La3TeS2 [#139] | PET-OMAD-S (machine-learned potential) (remark: doubtful: the cell and its end members may not have kept one structure) | mixing energy relative to LaTe and LaS in the Fm-3m structure: 76.80 meV atom⁻¹